| crystal | symmetry | theory | remark | result |
|---|---|---|---|---|
| Cu1 Fe2 Ni8 | C2/m, no. 12 | DFT-r2SCAN | - | plasma energy ħω_p 5.52 eV; Fermi velocity v$_{F}$ (rms) 3.85 ×10⁵ m/s; ρ$_{0}$ × λ 9.92 ×10⁻¹⁶ Ω m²; smallest principal plasma frequency 5.36 eV; maximum plasma energy ħω_p 5.61 eV; electrical resistivity times electron mean free path (ρ·λ) for transport along the best axis 8.95 ×10⁻¹⁶ Ω m² |
| Ba3Ga3N5 | C2/c | DFT-r2SCAN | - | stiffness matrix element C$_{44}$ 38.0 GPa; stiffness matrix element C$_{55}$ 33.4 GPa; stiffness matrix element C$_{66}$ 12.5 GPa; stiffness matrix element C$_{15}$ -2.0 GPa; stiffness matrix element C$_{25}$ -2.7 GPa; stiffness matrix element C$_{35}$ -6.3 GPa |
| Ge3 Ir2 Ti3 | P$\bar{6}$2m, no. 189 | DFT-r2SCAN | - | fractional change in magnetic moment per fractional change in volume 3.56; K 162 GPa |
| Al2 Cu1 La1 Rh1 | P4/nmm, no. 129 | DFT-r2SCAN | - | real dielectric function ε$_{1}$(633 nm) -6.7; ε″(633 nm) 20 |
| Li2Mg3MnO6 | C2/m | r2SCAN+U | - | first-neighbor distance r(Mn–O) 1.92 Å; first-neighbor distance r(Mg–O) 2.01 Å; first-neighbor distance r(Li–O) 2.06 Å |
| Ga1 Pd2 Sr2 | Immm, no. 71 | DFT-r2SCAN | - | formation enthalpy -0.69 eV atom⁻¹ |
| Ge2 Mn1 Na4 Se6 | C2, no. 5 | DFT-r2SCAN | - | m$_{e}$* 0.82 mₑ |
| Hf2NbGe6 | C222 | DFT-r2SCAN | metallic, and in good metals electrons carry most of the heat | B/G 1.30; speed of sound (longitudinal) 5.36 km s⁻¹; transverse wave speed c$_{T}$ 3.30 km s⁻¹; mean sound speed 3.64 km s⁻¹; θ$_{D}$ 421 K; minimum lattice contribution to the thermal conductivity 1.0 W m⁻¹ K⁻¹ |